amorphous phase of GeSe, reaction Ge-Ge + HCl → Ge-Cl + H-Ge of one molecule with one Ge-Ge bond, one typical site, d(Ge–Ge) = 2.47 Å, attacked Ge bound to 2 Se + 2 Ge, leaving Ge to 2 Se + 2 Ge, ∠(attacked–leaving–neighbor) = 91°, 102°, 151°
functional: r2SCAN+rVV10
remark: this method missed its lab check on reaction energies; a learned potential made the glass
G(products) − G(reactants) at 25 °C with each gas at 1 bar: 1.79 eV
G(products) − G(reactants) at 400 °C with each gas at 1 bar: 2.33 eV
G(products) − G(reactants) at 900 °C with each gas at 1 bar: 3.02 eV

x = 1.5 composition of a-SiOₓ modeled by Si₄₄O₆₆, reaction Si-O + HCl → Si-Cl + H-O of one molecule with one Si-O bond, for one representative 1.63 Å Si–O bond, attacked Si coordinated by 4 O, leaving O by 2 Si, Si–O–Si angle 156°
functional: r2SCAN+rVV10
remark: this method missed its lab check on reaction energies; the glass is a bond-switching model
G(products) − G(reactants) at 25 °C with each gas at 1 bar: 1.44 eV
G(products) − G(reactants) at 400 °C with each gas at 1 bar: 2.02 eV
G(products) − G(reactants) at 900 °C with each gas at 1 bar: 2.76 eV

amorphous phase of WO₃, reaction W-O + HCl → W-Cl + H-O of one molecule with one W-O bond, at one 1.7 Å bond picked for a low transition state, with the attacked W bonded to 5 O, and the leaving O to 1 W
functional: r2SCAN+rVV10
remark: this method missed its lab check on reaction energies; a learned potential made the glass; other bonds change too; its cells are open ones, with large voids; the search is unsure in glasses with a metal; the attacked bond doesn't fully break
G(products) − G(reactants) at 25 °C with each gas at 1 bar: -0.53 eV
G(products) − G(reactants) at 400 °C with each gas at 1 bar: 0.03 eV
G(products) − G(reactants) at 900 °C with each gas at 1 bar: 0.74 eV

Si₂₈B₆P₄O₇₅ model of BPSG with three B and two P for every 14 Si, reaction P=O + HCl → P(Cl)-OH of one molecule with one P=O bond, for one 1.45 Å P=O bond chosen for a low-energy transition state, attacked P bonded to 4 O, double-bonded O to 1 P
functional: r2SCAN+rVV10
remark: this method missed its lab check on reaction energies; the glass is a bond-switching model
G(products) − G(reactants) at 25 °C with each gas at 1 bar: 0.89 eV
G(products) − G(reactants) at 400 °C with each gas at 1 bar: 1.48 eV
G(products) − G(reactants) at 900 °C with each gas at 1 bar: 2.24 eV

amorphous phase of ZrSiO₄, reaction Si-O + H2 → Si-H + H-O of one molecule with one Si-O bond, at one 1.61 Å bond of the attacked SiO4 unit, selected for low transition-state energy, the leaving O bridging 1 Si and 1 Zr at an angle of 126°
functional: r2SCAN+rVV10
remark: this method missed its lab check on reaction energies; a learned potential made the glass; the search is unsure in glasses with a metal; the attacked bond doesn't fully break
G(products) − G(reactants) at 25 °C with each gas at 1 bar: 1.44 eV
G(products) − G(reactants) at 400 °C with each gas at 1 bar: 1.91 eV
G(products) − G(reactants) at 900 °C with each gas at 1 bar: 2.54 eV

phosphosilicate glass with one P to eight Si (modelled as Si32P4O74), reaction Si-O + H2S → Si-SH + H-O of one molecule with one Si-O bond, at one 1.62 Å bond picked for a low transition state, with the attacked Si bonded to 4 O, and the leaving O to 2 Si at an angle of 132° to the bond
functional: r2SCAN+rVV10
remark: this method missed its lab check on reaction energies; the glass is a bond-switching model
G(products) − G(reactants) at 25 °C with each gas at 1 bar: 1.00 eV
G(products) − G(reactants) at 400 °C with each gas at 1 bar: 1.61 eV
G(products) − G(reactants) at 900 °C with each gas at 1 bar: 2.37 eV

hydrogenated a-Si containing 10 atomic percent hydrogen (represented by H₁₂Si₁₀₈), reaction Si-Si + H2S → Si-SH + H-Si of one molecule with one Si-Si bond, at one representative 2.36 Å bond, attacked Si coordinated to 4 Si, leaving Si coordinated to 4 Si at 88°, 102° and 111° to that bond
functional: r2SCAN+rVV10
remark: this method missed its lab check on reaction energies; a learned potential made the glass; other bonds change too; some cells of the glass have a lower form
G(products) − G(reactants) at 25 °C with each gas at 1 bar: 2.37 eV
G(products) − G(reactants) at 400 °C with each gas at 1 bar: 3.00 eV
G(products) − G(reactants) at 900 °C with each gas at 1 bar: 3.79 eV

amorphous phase of InGaZnO₄, reaction In-O + HCl → In-Cl + H-O of one molecule with one In-O bond, one representative bond (d = 2.09 Å), attacked In with 5 O neighbours, leaving O with 1 Ga, 1 Zn and 1 In neighbours at 102° and 137° to the bond
functional: r2SCAN+rVV10
remark: this method missed its lab check on reaction energies; a learned potential made the glass; other bonds change too; the search is unsure in glasses with a metal; the molecule falls apart with no barrier; the attacked bond doesn't fully break
G(products) − G(reactants) at 25 °C with each gas at 1 bar: 1.45 eV
G(products) − G(reactants) at 400 °C with each gas at 1 bar: 2.07 eV
G(products) − G(reactants) at 900 °C with each gas at 1 bar: 2.87 eV

a-SiCN:H with 21 at.% H (modeled as Si₄₆N₃₂C₂₆H₂₈), reaction Si-C + HCl → Si-Cl + H-C of one molecule with one Si-C bond, at one 1.94 Å Si–C bond selected for a low transition-state energy, attacked Si coordinated by 2 N and 2 C, leaving C by 4 Si at 85°, 91° and 134° to that bond
functional: r2SCAN+rVV10
remark: this method missed its lab check on reaction energies; the glass is a bond-switching model; this glass's gap and easiest reactions may be those of defects
G(products) − G(reactants) at 25 °C with each gas at 1 bar: 0.54 eV
G(products) − G(reactants) at 400 °C with each gas at 1 bar: 1.14 eV
G(products) − G(reactants) at 900 °C with each gas at 1 bar: 1.91 eV

amorphous TiSi2O6, reaction Si-O + H2O → Si-OH + H-O of one molecule with one Si-O bond, at one 1.66 Å bond picked for a low transition state, with the attacked Si bonded to 4 O, and the leaving O to 1 Si and 1 Ti at an angle of 142° to the bond
functional: r2SCAN+rVV10
remark: this method missed its lab check on reaction energies; a learned potential made the glass; other bonds change too; the search is unsure in glasses with a metal; counted from a lower form of the glass
G(products) − G(reactants) at 25 °C with each gas at 1 bar: -0.22 eV
G(products) − G(reactants) at 400 °C with each gas at 1 bar: 0.42 eV
G(products) − G(reactants) at 900 °C with each gas at 1 bar: 1.24 eV

methyl-terminated OSG (SiCOH) with Me/Si ≈ 0.33 (Si₃₀C₁₀O₅₅H₃₀ cell), reaction Si-O + H2S → Si-SH + H-O of one molecule with one Si-O bond, for one representative 1.62 Å Si–O bond, attacked Si coordinated by 4 O, leaving O by 2 Si, Si–O–Si angle 137°
functional: r2SCAN+rVV10
remark: this method missed its lab check on reaction energies; the glass is a bond-switching model; the attacked bond doesn't fully break
G(products) − G(reactants) at 25 °C with each gas at 1 bar: 2.13 eV
G(products) − G(reactants) at 400 °C with each gas at 1 bar: 2.77 eV
G(products) − G(reactants) at 900 °C with each gas at 1 bar: 3.59 eV

amorphous phase of GeS₂, reaction Ge-S + H2 → Ge-H + H-S of one molecule with one Ge-S bond, for one representative 2.22 Å Ge–S bond, attacked Ge coordinated by 4 S, leaving S by 2 Ge, Ge–S–Ge angle 106°
functional: r2SCAN+rVV10
remark: this method missed its lab check on reaction energies; a learned potential made the glass
G(products) − G(reactants) at 25 °C with each gas at 1 bar: 0.85 eV
G(products) − G(reactants) at 400 °C with each gas at 1 bar: 1.29 eV
G(products) − G(reactants) at 900 °C with each gas at 1 bar: 1.87 eV

amorphous phase of In₂O₃, reaction In-O + CH3OH → In-OCH3 + H-O of one molecule with one In-O bond, single 2.23 Å bond chosen for low ETS, 5 O around the attacked In and 4 In around the leaving O, whose other bonds make 95°, 109° and 111° with this one
functional: r2SCAN+rVV10
remark: this method missed its lab check on reaction energies; a learned potential made the glass; other bonds change too; the search is unsure in glasses with a metal; the molecule falls apart with no barrier; includes a lasting rearrangement of the glass
G(products) − G(reactants) at 25 °C with each gas at 1 bar: 2.22 eV
G(products) − G(reactants) at 400 °C with each gas at 1 bar: 3.02 eV
G(products) − G(reactants) at 900 °C with each gas at 1 bar: 4.04 eV

amorphous phase of Hf₂Si₂O₅N₂, reaction Hf-O + NH3 → Hf-NH2 + H-O of one molecule with one Hf-O bond, attack on the Hf of an HfO6 unit at one 2.02 Å bond chosen for a low saddle point, leaving O shared by 2 Hf with a bridging angle of 104°
functional: r2SCAN+rVV10
remark: this method missed its lab check on reaction energies; a learned potential made the glass; other bonds change too; the search is unsure in glasses with a metal; includes a lasting rearrangement of the glass
G(products) − G(reactants) at 25 °C with each gas at 1 bar: -0.49 eV
G(products) − G(reactants) at 400 °C with each gas at 1 bar: 0.15 eV
G(products) − G(reactants) at 900 °C with each gas at 1 bar: 0.94 eV

amorphous phase of Al₂SiO₅, reaction Al-O + HBr → Al-Br + H-O of one molecule with one Al-O bond, for one 2.09 Å bond chosen for a low-energy transition state, attacked Al bonded to 5 O, leaving O bonded to 1 Si and 2 Al at 92° and 132° to that bond
functional: r2SCAN+rVV10
remark: this method missed its lab check on reaction energies; a learned potential made the glass; the search is unsure in glasses with a metal
G(products) − G(reactants) at 25 °C with each gas at 1 bar: 0.30 eV
G(products) − G(reactants) at 400 °C with each gas at 1 bar: 0.90 eV
G(products) − G(reactants) at 900 °C with each gas at 1 bar: 1.68 eV

amorphous LaAlO3, reaction La-O + HCl → La-Cl + H-O of one molecule with one La-O bond, at one 2.67 Å bond picked as typical, with the attacked La bonded to 7 O, and the leaving O to 1 Al and 3 La at angles of 100°, 102° and 103° to the bond
functional: r2SCAN+rVV10
remark: this method missed its lab check on reaction energies; a learned potential made the glass; other bonds change too; the search is unsure in glasses with a metal; the molecule falls apart with no barrier; includes a lasting rearrangement of the glass
G(products) − G(reactants) at 25 °C with each gas at 1 bar: 1.13 eV
G(products) − G(reactants) at 400 °C with each gas at 1 bar: 1.74 eV
G(products) − G(reactants) at 900 °C with each gas at 1 bar: 2.53 eV